Calculated properties

| Formula | Symmetry | Method | Result |
|---|---|---|---|
| CuScCl4 | I-4 | DFT-PBEsol | arithmetic mean of the Voigt and Reuss shear moduli 4.47 GPa; polycrystalline Young's modulus (Hill) 10.66 GPa; C11 9.40 GPa; C12 1.01 GPa; C13 5.59 GPa |
| ZrTi3Ag4 | P4mm | PET-MAD-S 1.6 (machine-learned potential) | bulk modulus 119 GPa |